DFT results

Q: What does PBEsol give for La4SnSe3 (100) [I4/mmm] (d_slab = 9.2 Å)?
A: The γ_surf is 0.6 J m⁻².

Q: What does PBEsol give for Cd substituting for Ag in AgAlTe2 [I-42d] (1 in 8)?
A: The substitution energy E_sub is 0.8 eV.

Q: What does PBEsol give for a (10-10) film of YbZnPb (approximately 8 Å thick, with Li on the outermost Zn sites)?
A: The mean nearest-neighbor separation is 2.925 angstrom, the height difference Δz between the highest and lowest atoms is 7.564 angstrom and the shortest interatomic distance between a substituted site and the remainder of the film is 2.921 angstrom.

Q: What does PBEsol give for substitutional Ag on the Cu site in Fr2CuF6 [Fm-3m] (1/4 substitution)?
A: The substitution energy E_sub is 1.1 eV.

Task: estimate the PBEsol result for Cs2PbZn2S4 (010) [C2/m] (d_slab = 4.0 Å).
Answer: conduction band minimum below the vacuum level 2.3 eV

Q: What does PET-MAD-S 1.6 (machine-learned potential) give for Pb3Sn2S2Se3 [R3m]?
A: The volume is 28 Å3/atom.

Task: estimate the HSE06 result for Nb8CuNi3Al12 [R-3m].
Answer: computed E_gap 0.0 eV

Q: What does r2SCAN+rVV10 give for substitutional Te on the Se site in plumboselite (Pb3SeO5) (1/4 substitution)?
A: The unit cell dimension a is 10.61 angstrom, the lattice parameter b is 10.70 angstrom, the c-axis lattice parameter is 5.733 angstrom, the ⟨d⟩ from the doped site to its 3 NNs is 1.871 angstrom and the change in average atomic volume is 1.417 %.